Relaxed structures from a DFT study of the reaction O-ZnMe* + NH3 → O-Zn(NH2)* + CH4 (co-reactant's ligand exchange; following O-H* + ZnMe2 → O-ZnMe* + CH4; the grafted Zn is bonded to one O of the surface) on α-cristobalite SiO2(101) with 4.9 single silanols per nm²

They can include metastable forms, forms that only their symmetry keeps from distorting, and reference structures, such as a clean host or a free molecule. Many lattices were held, and may come from another functional. Learned potentials proposed many of the starting structures, and made any amorphous part.

A slab (1 C, 21 H, 1 N, 64 O, 32 Si and 1 Zn atoms), relaxed in r2SCAN+rVV10 with the first 40 atoms held:
120
Lattice="12.8567 0 0 -2.0524 12.6918 0 0 0 25" pbc="T T F"
H 7.08 2.814 6
H 3.353 5.987 6
H -0.375 9.16 6
H 8.755 12.333 6
H 1.73 0.184 6.474
H 10.859 3.357 6.474
H 7.132 6.53 6.474
H 3.405 9.703 6.474
O 5.86 1.102 7.332
O 2.133 4.275 7.332
O 11.262 7.448 7.332
O 7.535 10.621 7.332
Si 6.589 2.542 7.355
Si 2.862 5.715 7.355
Si -0.866 8.888 7.355
Si 8.264 12.061 7.355
Si 2.254 0.294 7.843
O 9.266 0.518 7.774
Si 11.383 3.467 7.843
O 5.539 3.691 7.774
Si 7.656 6.64 7.843
O 1.812 6.864 7.774
Si 3.929 9.813 7.843
O 10.942 10.037 7.774
O 0 2.816 7.898
O 9.129 5.989 7.898
O 5.402 9.162 7.898
O 1.675 12.335 7.898
Si 5.232 0.017 8.345
O 2.383 1.84 8.29
Si 1.505 3.19 8.345
O 11.512 5.013 8.29
Si 10.634 6.363 8.345
O 7.785 8.186 8.29
Si 6.907 9.536 8.345
O 4.058 11.358 8.29
O 7.806 2.577 8.414
O 4.078 5.75 8.414
O 0.351 8.923 8.414
O 9.48 12.096 8.414
Si 9.105 1.72 8.851
O 10.408 2.675 8.868
Si 5.377 4.891 8.858
O 6.682 5.846 8.868
Si 1.651 8.07 8.866
O 2.961 9.016 8.864
Si 10.777 11.238 8.852
O -0.775 12.192 8.867
O 5.302 0.651 9.82
O 1.526 3.814 9.836
O 10.653 6.993 9.83
O 6.927 10.172 9.826
O 8.902 1.149 10.35
O 10.533 10.673 10.344
O 5.176 4.323 10.361
O 1.459 7.566 10.393
Si 4.573 0.37 11.226
O 0.011 2.173 11.232
O 9.159 5.341 11.236
O 5.475 8.485 11.233
O 1.736 11.653 11.154
Si 0.843 3.565 11.272
Si 9.964 6.75 11.262
Si 6.246 9.911 11.259
O 3.551 1.597 11.486
O -0.135 4.803 11.613
O 8.952 7.965 11.588
O 5.215 11.112 11.587
Si 9.352 1.36 11.89
Si 5.608 4.512 11.912
Si 1.888 7.792 11.947
Si 11.032 10.873 11.873
O -0.355 10.262 12.057
O 10.817 0.747 12.157
O 7.093 3.937 12.181
O 3.36 7.18 12.208
O 9.463 2.924 12.277
O 5.683 6.072 12.319
O -1.715 12.44 12.264
O 5.708 0.402 12.39
Si 12.365 1.126 12.373
O 1.988 3.51 12.42
Si 8.644 4.311 12.386
O 11.111 6.753 12.403
Si 4.923 7.494 12.404
O 1.985 9.339 12.396
O 7.399 9.948 12.394
Si 1.159 10.747 12.399
Si 3.326 2.638 12.702
Si 8.724 9.084 12.741
Si 4.986 12.241 12.723
O 8.289 0.569 12.823
O 4.569 3.671 12.835
Si -0.4 5.923 12.756
O 9.989 10.085 12.836
O 0.836 6.957 12.857
O 1.317 11.617 13.729
O -0.259 1.818 13.836
O 8.895 5.006 13.843
O 5.215 8.215 13.84
H 3.109 0.77 13.893
O 3.083 1.747 14.053
H 0.641 1.738 14.182
H 9.813 4.983 14.152
O -0.741 5.179 14.168
H 6.132 8.166 14.151
O 8.373 8.345 14.152
O 4.715 11.51 14.166
H -0.406 4.281 14.277
H 8.723 7.455 14.281
H 5.01 10.592 14.251
Zn 2.434 11.136 15.202
H 4.439 1.132 15.451
H 3.155 8.731 15.6
H 5.9 0.494 15.867
N 4.895 0.375 15.962
C 2.873 9.567 16.247
H 4.672 0.485 16.945
H 2.023 9.244 16.855
H 3.711 9.762 16.923

A slab (1 C, 21 H, 1 N, 64 O, 32 Si and 1 Zn atoms), relaxed in r2SCAN+rVV10 with the first 40 atoms held:
120
Lattice="12.8567 0 0 -2.0524 12.6918 0 0 0 25" pbc="T T F"
H 7.08 2.814 6
H 3.353 5.987 6
H -0.375 9.16 6
H 8.755 12.333 6
H 1.73 0.184 6.474
H 10.859 3.357 6.474
H 7.132 6.53 6.474
H 3.405 9.703 6.474
O 5.86 1.102 7.332
O 2.133 4.275 7.332
O 11.262 7.448 7.332
O 7.535 10.621 7.332
Si 6.589 2.542 7.355
Si 2.862 5.715 7.355
Si -0.866 8.888 7.355
Si 8.264 12.061 7.355
Si 2.254 0.294 7.843
O 9.266 0.518 7.774
Si 11.383 3.467 7.843
O 5.539 3.691 7.774
Si 7.656 6.64 7.843
O 1.812 6.864 7.774
Si 3.929 9.813 7.843
O 10.942 10.037 7.774
O 0 2.816 7.898
O 9.129 5.989 7.898
O 5.402 9.162 7.898
O 1.675 12.335 7.898
Si 5.232 0.017 8.345
O 2.383 1.84 8.29
Si 1.505 3.19 8.345
O 11.512 5.013 8.29
Si 10.634 6.363 8.345
O 7.785 8.186 8.29
Si 6.907 9.536 8.345
O 4.058 11.358 8.29
O 7.806 2.577 8.414
O 4.078 5.75 8.414
O 0.351 8.923 8.414
O 9.48 12.096 8.414
Si 9.105 1.72 8.851
O 10.409 2.675 8.864
Si 5.377 4.89 8.855
O 6.68 5.846 8.867
Si 1.65 8.068 8.862
O 2.958 9.015 8.865
Si 10.777 11.239 8.852
O -0.774 12.191 8.867
O 5.297 0.657 9.817
O 1.546 3.82 9.832
O 10.664 7.006 9.822
O 6.907 10.154 9.837
O 8.91 1.154 10.349
O 5.18 4.3 10.35
O 1.441 7.543 10.379
O 10.541 10.685 10.35
Si 4.61 0.363 11.237
O 0.063 2.147 11.212
O 9.164 5.356 11.21
O 1.79 11.631 11.182
Si 0.869 3.552 11.266
Si 9.977 6.759 11.254
O 5.469 8.532 11.332
Si 6.259 9.95 11.302
O 3.553 1.564 11.521
O -0.131 4.77 11.61
O 8.976 7.976 11.593
O 5.279 11.184 11.634
Si 9.381 1.381 11.881
Si 5.639 4.506 11.89
Si 1.9 7.738 11.926
Si 11.05 10.872 11.876
O -0.333 10.254 12.036
O 10.847 0.752 12.125
O 7.121 3.92 12.149
O 3.365 7.104 12.15
O 9.524 2.954 12.239
O 5.718 6.068 12.27
O -1.683 12.436 12.288
O 5.736 0.423 12.396
Si 12.39 1.122 12.358
O 2.013 3.506 12.417
Si 8.667 4.317 12.357
O 11.131 6.737 12.389
Si 4.912 7.464 12.423
O 2.003 9.284 12.386
O 7.443 9.959 12.406
Si 1.186 10.693 12.383
Si 3.358 2.646 12.703
Si -0.395 5.893 12.749
O 8.331 0.642 12.847
O 4.601 3.672 12.828
Si 8.754 9.085 12.757
O 10.025 10.083 12.848
Si 5.043 12.281 12.82
O 0.852 6.914 12.856
O -0.255 1.845 13.815
O 8.898 5.016 13.817
O 1.325 11.504 13.764
H 3.06 0.825 13.914
O 5.075 8.052 13.926
O 3.129 1.787 14.092
H 9.815 5.008 14.132
H 0.645 1.799 14.161
H -0.475 4.217 14.223
O -0.732 5.147 14.162
H 8.663 7.402 14.229
O 8.449 8.342 14.172
H 5.951 8.359 14.191
O 4.773 11.634 14.249
Zn 2.967 11.651 14.641
H 3.517 9.535 15.377
H 4.308 1.136 15.727
H 2.366 8.27 15.747
H 1.782 9.928 15.815
C 2.651 9.29 16.004
N 4.737 0.314 16.161
H 5.637 0.589 16.541
H 4.141 0.029 16.931
H 2.936 9.349 17.054

A slab (1 C, 21 H, 1 N, 64 O, 32 Si and 1 Zn atoms), relaxed in r2SCAN+rVV10 with the first 40 atoms held:
120
Lattice="12.8567 0 0 -2.0524 12.6918 0 0 0 25" pbc="T T F"
H 7.08 2.814 6
H 3.353 5.987 6
H -0.375 9.16 6
H 8.755 12.333 6
H 1.73 0.184 6.474
H 10.859 3.357 6.474
H 7.132 6.53 6.474
H 3.405 9.703 6.474
O 5.86 1.102 7.332
O 2.133 4.275 7.332
O 11.262 7.448 7.332
O 7.535 10.621 7.332
Si 6.589 2.542 7.355
Si 2.862 5.715 7.355
Si -0.866 8.888 7.355
Si 8.264 12.061 7.355
Si 2.254 0.294 7.843
O 9.266 0.518 7.774
Si 11.383 3.467 7.843
O 5.539 3.691 7.774
Si 7.656 6.64 7.843
O 1.812 6.864 7.774
Si 3.929 9.813 7.843
O 10.942 10.037 7.774
O 0 2.816 7.898
O 9.129 5.989 7.898
O 5.402 9.162 7.898
O 1.675 12.335 7.898
Si 5.232 0.017 8.345
O 2.383 1.84 8.29
Si 1.505 3.19 8.345
O 11.512 5.013 8.29
Si 10.634 6.363 8.345
O 7.785 8.186 8.29
Si 6.907 9.536 8.345
O 4.058 11.358 8.29
O 7.806 2.577 8.414
O 4.078 5.75 8.414
O 0.351 8.923 8.414
O 9.48 12.096 8.414
Si 9.106 1.721 8.85
O 10.409 2.675 8.866
Si 5.377 4.89 8.854
O 6.68 5.846 8.868
Si 1.65 8.068 8.862
O 2.958 9.015 8.866
Si 10.777 11.239 8.852
O -0.773 12.191 8.867
O 5.294 0.656 9.818
O 1.548 3.822 9.831
O 10.664 7.005 9.823
O 6.904 10.15 9.838
O 8.91 1.155 10.348
O 5.179 4.3 10.35
O 1.441 7.542 10.379
O 10.544 10.69 10.353
Si 4.61 0.366 11.24
O 0.067 2.146 11.209
O 9.155 5.361 11.21
O 1.792 11.632 11.196
Si 0.868 3.554 11.262
Si 9.973 6.761 11.254
O 5.464 8.535 11.341
Si 6.256 9.952 11.304
O 3.551 1.565 11.523
O -0.137 4.768 11.603
O 8.976 7.98 11.592
O 5.278 11.189 11.634
Si 9.381 1.385 11.878
Si 5.637 4.507 11.89
Si 1.897 7.733 11.927
Si 11.052 10.876 11.88
O -0.332 10.259 12.045
O 10.847 0.755 12.122
O 9.524 2.958 12.236
O 7.117 3.919 12.153
O 3.362 7.099 12.152
O 5.716 6.069 12.271
O -1.684 12.44 12.296
O 5.737 0.43 12.397
Si 12.39 1.126 12.357
O 2.01 3.511 12.415
Si 8.664 4.319 12.357
O 11.124 6.734 12.391
Si 4.907 7.463 12.429
O 2 9.278 12.387
O 7.442 9.964 12.406
Si 1.189 10.69 12.394
Si 3.354 2.651 12.702
Si -0.401 5.887 12.745
O 8.332 0.648 12.846
O 4.599 3.673 12.83
Si 8.753 9.089 12.756
O 10.025 10.086 12.849
Si 5.044 12.286 12.82
O 0.846 6.909 12.853
O -0.262 1.857 13.812
O 8.897 5.015 13.819
O 1.33 11.491 13.781
H 3.044 0.833 13.919
O 5.069 8.043 13.935
O 3.121 1.795 14.093
H 9.815 5.006 14.13
H 0.637 1.816 14.161
H -0.492 4.198 14.202
O -0.737 5.131 14.154
H 8.668 7.408 14.229
H 5.947 8.35 14.198
O 8.444 8.345 14.17
O 4.774 11.643 14.25
Zn 2.968 11.689 14.648
H 3.681 9.608 15.518
H 4.304 1.185 15.706
H 1.874 9.714 15.667
N 4.771 0.384 16.14
C 2.808 9.42 16.153
H 2.772 8.341 16.309
H 5.685 0.687 16.462
H 4.225 0.11 16.95
H 2.915 9.922 17.115

A slab (1 C, 21 H, 1 N, 64 O, 32 Si and 1 Zn atoms), relaxed in r2SCAN+rVV10 with the first 40 atoms held:
120
Lattice="12.8567 0 0 -2.0524 12.6918 0 0 0 25" pbc="T T F"
H 7.08 2.814 6
H 3.353 5.987 6
H -0.375 9.16 6
H 8.755 12.333 6
H 1.73 0.184 6.474
H 10.859 3.357 6.474
H 7.132 6.53 6.474
H 3.405 9.703 6.474
O 5.86 1.102 7.332
O 2.133 4.275 7.332
O 11.262 7.448 7.332
O 7.535 10.621 7.332
Si 6.589 2.542 7.355
Si 2.862 5.715 7.355
Si -0.866 8.888 7.355
Si 8.264 12.061 7.355
Si 2.254 0.294 7.843
O 9.266 0.518 7.774
Si 11.383 3.467 7.843
O 5.539 3.691 7.774
Si 7.656 6.64 7.843
O 1.812 6.864 7.774
Si 3.929 9.813 7.843
O 10.942 10.037 7.774
O 0 2.816 7.898
O 9.129 5.989 7.898
O 5.402 9.162 7.898
O 1.675 12.335 7.898
Si 5.232 0.017 8.345
O 2.383 1.84 8.29
Si 1.505 3.19 8.345
O 11.512 5.013 8.29
Si 10.634 6.363 8.345
O 7.785 8.186 8.29
Si 6.907 9.536 8.345
O 4.058 11.358 8.29
O 7.806 2.577 8.414
O 4.078 5.75 8.414
O 0.351 8.923 8.414
O 9.48 12.096 8.414
Si 9.107 1.721 8.85
O 10.409 2.676 8.866
Si 5.377 4.89 8.855
O 6.68 5.847 8.867
Si 1.65 8.068 8.86
O 2.957 9.017 8.866
Si 10.777 11.239 8.852
O -0.773 12.191 8.867
O 5.285 0.651 9.824
O 1.535 3.831 9.825
O 10.662 7.007 9.823
O 6.907 10.156 9.835
O 5.18 4.297 10.348
O 10.543 10.681 10.349
O 8.92 1.157 10.352
O 1.448 7.533 10.374
Si 4.592 0.381 11.249
O 0.07 2.159 11.223
O 9.156 5.364 11.213
O 1.768 11.652 11.207
Si 0.862 3.574 11.262
Si 9.97 6.766 11.254
O 5.465 8.525 11.323
Si 6.254 9.939 11.294
O 3.553 1.587 11.541
O -0.151 4.784 11.6
O 8.969 7.986 11.586
O 5.254 11.169 11.613
Si 9.394 1.395 11.881
Si 5.637 4.504 11.89
Si 1.903 7.731 11.92
Si 11.05 10.873 11.875
O -0.336 10.247 12.045
O 10.856 0.767 12.145
O 7.119 3.915 12.146
O 9.522 2.963 12.247
O 3.368 7.1 12.156
O 5.728 6.068 12.261
O -1.681 12.437 12.277
O 5.73 0.419 12.403
Si 12.406 1.131 12.37
O 2.016 3.563 12.398
Si 8.661 4.325 12.361
O 11.12 6.751 12.393
Si 4.917 7.457 12.422
O 2.012 9.283 12.36
O 7.433 9.97 12.401
Si 1.186 10.68 12.385
Si 3.337 2.679 12.719
Si -0.405 5.903 12.746
O 8.326 0.644 12.834
O 4.599 3.685 12.834
O 0.846 6.922 12.849
Si 8.745 9.093 12.751
O 10.017 10.09 12.845
Si 5.04 12.295 12.754
O -0.223 1.84 13.826
O 8.891 5.026 13.819
O 1.308 11.465 13.783
O 5.091 8.05 13.921
H 3.059 0.892 13.988
O 3.04 1.858 14.103
H 9.802 4.998 14.146
H 0.684 1.809 14.162
O -0.743 5.161 14.159
H 8.67 7.419 14.236
H 5.98 8.303 14.2
O 8.425 8.35 14.163
O 4.819 11.521 14.162
H -0.438 4.25 14.254
Zn 2.577 11.581 15.05
H 4.809 11.971 15.053
H 3.205 9.184 15.176
H 1.411 9.048 15.266
C 2.352 8.862 15.784
H 2.465 7.787 15.928
N 3.644 12.224 16.41
H 5.417 0.442 16.761
H 2.35 9.351 16.76
H 3.721 11.613 17.215

A slab (1 C, 21 H, 1 N, 64 O, 32 Si and 1 Zn atoms), relaxed in r2SCAN+rVV10 with the first 40 atoms held:
120
Lattice="12.8567 0 0 -2.0524 12.6918 0 0 0 25" pbc="T T F"
H 7.08 2.814 6
H 3.353 5.987 6
H -0.375 9.16 6
H 8.755 12.333 6
H 1.73 0.184 6.474
H 10.859 3.357 6.474
H 7.132 6.53 6.474
H 3.405 9.703 6.474
O 5.86 1.102 7.332
O 2.133 4.275 7.332
O 11.262 7.448 7.332
O 7.535 10.621 7.332
Si 6.589 2.542 7.355
Si 2.862 5.715 7.355
Si -0.866 8.888 7.355
Si 8.264 12.061 7.355
Si 2.254 0.294 7.843
O 9.266 0.518 7.774
Si 11.383 3.467 7.843
O 5.539 3.691 7.774
Si 7.656 6.64 7.843
O 1.812 6.864 7.774
Si 3.929 9.813 7.843
O 10.942 10.037 7.774
O 0 2.816 7.898
O 9.129 5.989 7.898
O 5.402 9.162 7.898
O 1.675 12.335 7.898
Si 5.232 0.017 8.345
O 2.383 1.84 8.29
Si 1.505 3.19 8.345
O 11.512 5.013 8.29
Si 10.634 6.363 8.345
O 7.785 8.186 8.29
Si 6.907 9.536 8.345
O 4.058 11.358 8.29
O 7.806 2.577 8.414
O 4.078 5.75 8.414
O 0.351 8.923 8.414
O 9.48 12.096 8.414
Si 9.107 1.721 8.85
O 10.408 2.677 8.866
Si 5.377 4.889 8.855
O 6.679 5.848 8.867
Si 1.651 8.069 8.857
O 2.96 9.015 8.866
Si 10.778 11.238 8.854
O -0.775 12.192 8.866
O 5.284 0.658 9.818
O 1.538 3.833 9.824
O 10.666 7.005 9.823
O 6.894 10.166 9.835
O 5.178 4.298 10.348
O 10.546 10.669 10.347
O 8.928 1.153 10.353
O 1.45 7.534 10.372
Si 4.588 0.372 11.242
O 0.077 2.161 11.224
O 9.164 5.358 11.213
O 1.785 11.634 11.182
Si 0.874 3.572 11.265
Si 9.978 6.76 11.255
O 5.489 8.504 11.312
Si 6.26 9.931 11.297
O 3.551 1.576 11.54
O -0.135 4.788 11.602
O 8.973 7.976 11.588
O 5.237 11.13 11.661
Si 9.411 1.392 11.88
Si 5.635 4.482 11.891
Si 1.901 7.744 11.914
Si 11.069 10.862 11.871
O -0.317 10.244 12.036
O 7.124 3.908 12.136
O 10.87 0.771 12.152
O 3.369 7.115 12.164
O 9.527 2.959 12.251
O 5.722 6.049 12.274
O -1.675 12.428 12.261
O 5.747 0.429 12.377
Si 12.427 1.125 12.373
O 2.03 3.565 12.397
Si 8.664 4.32 12.359
O 11.127 6.746 12.394
Si 4.925 7.442 12.404
O 2.013 9.285 12.379
O 7.446 9.971 12.394
Si 1.2 10.709 12.406
Si 3.334 2.655 12.729
Si -0.395 5.903 12.748
Si 8.756 9.091 12.746
Si 5.037 12.308 12.75
O 8.345 0.629 12.831
O 4.606 3.658 12.832
O 10.035 10.075 12.843
O 0.853 6.931 12.854
O -0.183 1.823 13.829
O 8.887 5.021 13.818
O 1.36 11.502 13.77
O 5.125 8.06 13.904
H 3.191 0.897 14.093
O 3.002 1.855 14.106
H 0.728 1.765 14.157
H 9.793 4.978 14.157
O -0.728 5.167 14.165
H 6.037 8.242 14.173
O 8.4 8.351 14.155
O 4.832 11.6 14.214
H -0.398 4.266 14.278
H 8.701 7.44 14.261
H 3.633 8.987 14.843
H 2.007 8.83 14.89
H 5.113 12.111 14.981
Zn 2.557 11.361 15.247
N 2.791 9.297 15.338
H 5.184 0.942 16.256
H 2.856 8.937 16.285
C 3.024 12.619 16.653
H 3.958 12.354 17.161
H 2.251 12.664 17.427

A slab (1 C, 21 H, 1 N, 64 O, 32 Si and 1 Zn atoms), relaxed in r2SCAN+rVV10 with the first 40 atoms held:
120
Lattice="12.8567 0 0 -2.0524 12.6918 0 0 0 25" pbc="T T F"
H 7.08 2.814 6
H 3.353 5.987 6
H -0.375 9.16 6
H 8.755 12.333 6
H 1.73 0.184 6.474
H 10.859 3.357 6.474
H 7.132 6.53 6.474
H 3.405 9.703 6.474
O 5.86 1.102 7.332
O 2.133 4.275 7.332
O 11.262 7.448 7.332
O 7.535 10.621 7.332
Si 6.589 2.542 7.355
Si 2.862 5.715 7.355
Si -0.866 8.888 7.355
Si 8.264 12.061 7.355
Si 2.254 0.294 7.843
O 9.266 0.518 7.774
Si 11.383 3.467 7.843
O 5.539 3.691 7.774
Si 7.656 6.64 7.843
O 1.812 6.864 7.774
Si 3.929 9.813 7.843
O 10.942 10.037 7.774
O 0 2.816 7.898
O 9.129 5.989 7.898
O 5.402 9.162 7.898
O 1.675 12.335 7.898
Si 5.232 0.017 8.345
O 2.383 1.84 8.29
Si 1.505 3.19 8.345
O 11.512 5.013 8.29
Si 10.634 6.363 8.345
O 7.785 8.186 8.29
Si 6.907 9.536 8.345
O 4.058 11.358 8.29
O 7.806 2.577 8.414
O 4.078 5.75 8.414
O 0.351 8.923 8.414
O 9.48 12.096 8.414
Si 9.104 1.72 8.851
O 10.408 2.674 8.867
Si 5.377 4.891 8.858
O 6.681 5.845 8.867
Si 1.651 8.07 8.865
O 2.961 9.015 8.863
Si 10.777 11.238 8.853
O -0.775 12.192 8.866
O 5.302 0.65 9.82
O 1.529 3.813 9.836
O 10.651 6.997 9.827
O 6.931 10.173 9.825
O 8.899 1.147 10.348
O 10.538 10.674 10.346
O 5.175 4.327 10.362
O 1.456 7.565 10.391
Si 4.574 0.37 11.226
O 0.013 2.172 11.231
O 9.166 5.338 11.231
O 5.479 8.482 11.226
O 1.737 11.653 11.155
Si 0.847 3.564 11.272
Si 9.965 6.75 11.26
Si 6.249 9.909 11.255
O 3.554 1.598 11.486
O -0.133 4.802 11.61
O 8.95 7.963 11.591
O 5.215 11.109 11.579
Si 9.352 1.357 11.887
Si 5.61 4.514 11.913
Si 1.888 7.792 11.944
Si 11.034 10.872 11.876
O 10.819 0.745 12.149
O -0.352 10.265 12.066
O 7.096 3.939 12.174
O 3.362 7.18 12.196
O 9.462 2.921 12.275
O 5.684 6.073 12.327
O -1.714 12.441 12.267
O 5.712 0.402 12.387
Si 12.365 1.126 12.371
O 1.991 3.508 12.42
Si 8.648 4.311 12.382
O 11.115 6.755 12.397
Si 4.923 7.496 12.399
O 1.986 9.338 12.394
O 7.399 9.948 12.393
Si 1.164 10.748 12.404
Si 3.33 2.638 12.704
Si 8.723 9.084 12.741
Si 4.989 12.237 12.715
O 8.293 0.563 12.822
O 4.573 3.671 12.836
Si -0.399 5.921 12.752
O 9.989 10.083 12.834
O 0.839 6.952 12.855
O 1.334 11.617 13.733
O -0.267 1.821 13.834
O 8.898 5.006 13.838
O 5.208 8.229 13.831
H 3.118 0.768 13.894
O 3.096 1.746 14.055
H 9.816 4.984 14.15
H 0.625 1.728 14.195
O -0.746 5.177 14.163
H 6.122 8.173 14.152
O 8.37 8.35 14.155
H 5.002 10.573 14.226
O 4.72 11.498 14.155
H -0.408 4.281 14.278
H 8.726 7.464 14.293
Zn 2.482 11.13 15.192
H 4.46 1.113 15.437
H 2.902 8.647 15.535
H 5.926 0.498 15.867
N 4.923 0.364 15.954
C 2.877 9.519 16.193
H 3.847 9.58 16.698
H 4.69 0.475 16.935
H 2.119 9.332 16.96

A slab (1 C, 21 H, 1 N, 64 O, 32 Si and 1 Zn atoms), relaxed in r2SCAN+rVV10 with the first 40 atoms held:
120
Lattice="12.8567 0 0 -2.0524 12.6918 0 0 0 25" pbc="T T F"
H 7.08 2.814 6
H 3.353 5.987 6
H -0.375 9.16 6
H 8.755 12.333 6
H 1.73 0.184 6.474
H 10.859 3.357 6.474
H 7.132 6.53 6.474
H 3.405 9.703 6.474
O 5.86 1.102 7.332
O 2.133 4.275 7.332
O 11.262 7.448 7.332
O 7.535 10.621 7.332
Si 6.589 2.542 7.355
Si 2.862 5.715 7.355
Si -0.866 8.888 7.355
Si 8.264 12.061 7.355
Si 2.254 0.294 7.843
O 9.266 0.518 7.774
Si 11.383 3.467 7.843
O 5.539 3.691 7.774
Si 7.656 6.64 7.843
O 1.812 6.864 7.774
Si 3.929 9.813 7.843
O 10.942 10.037 7.774
O 0 2.816 7.898
O 9.129 5.989 7.898
O 5.402 9.162 7.898
O 1.675 12.335 7.898
Si 5.232 0.017 8.345
O 2.383 1.84 8.29
Si 1.505 3.19 8.345
O 11.512 5.013 8.29
Si 10.634 6.363 8.345
O 7.785 8.186 8.29
Si 6.907 9.536 8.345
O 4.058 11.358 8.29
O 7.806 2.577 8.414
O 4.078 5.75 8.414
O 0.351 8.923 8.414
O 9.48 12.096 8.414
Si 10.779 11.241 8.843
Si 9.106 1.72 8.856
O 10.41 2.675 8.865
Si 5.377 4.891 8.856
O 6.681 5.847 8.866
Si 1.647 8.066 8.853
O 2.957 9.013 8.867
O -0.773 12.192 8.868
O 5.274 0.653 9.822
O 1.542 3.827 9.827
O 10.674 7.008 9.821
O 6.926 10.139 9.847
O 10.547 10.671 10.336
O 8.931 1.157 10.362
O 5.179 4.322 10.356
O 1.411 7.503 10.35
O 0.118 2.135 11.239
O 9.219 5.319 11.205
O 1.818 11.639 11.24
Si 4.622 0.378 11.269
Si 0.896 3.556 11.274
Si 9.997 6.737 11.253
O 5.479 8.513 11.335
Si 6.288 9.917 11.313
O 3.582 1.575 11.587
O -0.129 4.759 11.62
O 8.974 7.938 11.592
O 5.307 11.15 11.655
Si 11.096 10.852 11.842
Si 9.423 1.365 11.894
Si 5.656 4.514 11.894
Si 1.92 7.694 11.875
O 3.374 7.02 12.04
O -0.296 10.209 12.006
O 10.898 0.75 12.124
O 7.142 3.919 12.107
O 9.534 2.932 12.282
O 5.748 6.074 12.303
O 2.05 9.238 12.313
O -1.639 12.404 12.282
O 5.787 0.428 12.388
Si 12.447 1.103 12.38
O 2.051 3.569 12.405
Si 8.682 4.301 12.357
O 11.154 6.749 12.387
Si 4.889 7.441 12.405
O 7.462 9.891 12.437
Si 1.234 10.646 12.396
Si 3.367 2.685 12.749
Si -0.381 5.888 12.748
O 4.633 3.688 12.838
Si 8.805 9.048 12.761
O 10.076 10.058 12.827
Si 5.064 12.286 12.794
O 8.389 0.587 12.857
O 0.864 6.923 12.852
O -0.185 1.787 13.843
O 8.875 5.035 13.804
O 1.351 11.336 13.827
O 4.918 8.047 13.907
H 3.371 1.026 14.24
H 0.706 1.704 14.214
O 3.035 1.931 14.154
H 9.77 5.002 14.171
O -0.721 5.193 14.182
H 8.554 7.379 14.223
O 8.714 8.332 14.214
H 5.595 8.679 14.165
H -0.369 4.309 14.34
O 4.858 11.618 14.255
H 0.054 8.578 14.375
H -1.479 9.139 14.432
H 3.949 11.36 14.454
N -0.583 9.155 14.922
Zn 0.021 11.171 15.159
H -0.729 8.683 15.809
H -1.851 12.554 16.131
C -0.831 12.322 16.453
H 1.759 0.573 16.578
H -0.898 11.84 17.432

A slab (1 C, 21 H, 1 N, 64 O, 32 Si and 1 Zn atoms), relaxed in r2SCAN+rVV10 with the first 40 atoms held:
120
Lattice="12.8567 0 0 -2.0524 12.6918 0 0 0 25" pbc="T T F"
H 7.08 2.814 6
H 3.353 5.987 6
H -0.375 9.16 6
H 8.755 12.333 6
H 1.73 0.184 6.474
H 10.859 3.357 6.474
H 7.132 6.53 6.474
H 3.405 9.703 6.474
O 5.86 1.102 7.332
O 2.133 4.275 7.332
O 11.262 7.448 7.332
O 7.535 10.621 7.332
Si 6.589 2.542 7.355
Si 2.862 5.715 7.355
Si -0.866 8.888 7.355
Si 8.264 12.061 7.355
Si 2.254 0.294 7.843
O 9.266 0.518 7.774
Si 11.383 3.467 7.843
O 5.539 3.691 7.774
Si 7.656 6.64 7.843
O 1.812 6.864 7.774
Si 3.929 9.813 7.843
O 10.942 10.037 7.774
O 0 2.816 7.898
O 9.129 5.989 7.898
O 5.402 9.162 7.898
O 1.675 12.335 7.898
Si 5.232 0.017 8.345
O 2.383 1.84 8.29
Si 1.505 3.19 8.345
O 11.512 5.013 8.29
Si 10.634 6.363 8.345
O 7.785 8.186 8.29
Si 6.907 9.536 8.345
O 4.058 11.358 8.29
O 7.806 2.577 8.414
O 4.078 5.75 8.414
O 0.351 8.923 8.414
O 9.48 12.096 8.414
Si 9.107 1.721 8.85
O 10.408 2.677 8.866
Si 5.377 4.889 8.855
O 6.679 5.848 8.867
Si 1.651 8.07 8.857
O 2.961 9.015 8.867
Si 10.779 11.238 8.854
O -0.775 12.193 8.866
O 5.284 0.659 9.818
O 1.538 3.833 9.824
O 10.663 7.005 9.824
O 6.895 10.168 9.833
O 5.179 4.295 10.346
O 10.554 10.669 10.348
O 8.928 1.15 10.352
O 1.452 7.534 10.372
Si 4.587 0.377 11.241
O 0.07 2.169 11.227
O 9.159 5.365 11.219
O 1.782 11.641 11.183
Si 0.873 3.577 11.266
Si 9.976 6.765 11.257
O 5.489 8.508 11.31
Si 6.258 9.936 11.295
O 3.551 1.583 11.538
O -0.132 4.798 11.601
O 8.974 7.984 11.59
O 5.233 11.134 11.656
Si 9.41 1.392 11.878
Si 5.635 4.482 11.889
Si 1.904 7.748 11.913
Si 11.073 10.868 11.873
O 7.123 3.906 12.139
O -0.313 10.25 12.051
O 10.869 0.77 12.155
O 9.526 2.96 12.243
O 3.372 7.116 12.166
O 5.725 6.05 12.266
O -1.672 12.435 12.256
O 5.746 0.434 12.375
Si 12.425 1.129 12.374
O 2.027 3.566 12.4
Si 8.663 4.32 12.361
O 11.127 6.752 12.396
Si 4.928 7.443 12.401
O 2.02 9.289 12.373
O 7.444 9.981 12.392
Si 1.207 10.713 12.411
Si 3.333 2.659 12.729
Si -0.393 5.911 12.748
Si 8.755 9.102 12.745
Si 5.035 12.312 12.746
O 8.344 0.631 12.831
O 4.603 3.664 12.832
O 10.034 10.084 12.844
O 0.854 6.94 12.856
O -0.186 1.821 13.832
O 8.887 5.011 13.824
O 1.385 11.5 13.776
O 5.134 8.056 13.902
H 3.201 0.9 14.097
O 3.005 1.856 14.106
H 0.725 1.763 14.161
H 9.794 4.971 14.16
O -0.725 5.175 14.165
H 6.048 8.236 14.169
O 8.392 8.368 14.156
O 4.828 11.605 14.212
H -0.386 4.279 14.284
H 8.715 7.467 14.279
H 3.642 8.954 14.834
H 2.014 8.813 14.897
H 5.147 12.1 14.974
Zn 2.592 11.341 15.247
N 2.807 9.274 15.335
H 5.165 0.909 16.32
H 2.878 8.918 16.283
C 3.033 12.573 16.686
H 3.977 12.318 17.182
H 2.263 12.573 17.463
